Crystal; Case; Functional; Remark; Initial-state Zn 1s binding-energy shift (relative to its element's mean in the defect-free film) [eV]; Initial-state Zn 1s binding-energy shift (relative to the same atom without the defect) [eV]
low-density a-InGaZnO4 (ρ = 5.53 g/cm³); "Zn atom (bonded to 4 O; 2.37 Å from the defect) at interstitial H (charge -1; as a hydroxyl; nearest metals Zn at 2.4 Å, Zn at 2.4 Å, Ga at 2.5 Å, In at 2.9 Å and Ga at 2.9 Å)"; r²SCAN; "not checked against measurements; a learned potential made the glass; metals trap two of the electrons, and in HSE06 such forms are almost never as stable as charge +1; includes a lasting rearrangement of the glass; without the cell's charged background, about 0.2 eV higher per unit of positive charge; with the core hole its sign may differ"; -0.08; -0.48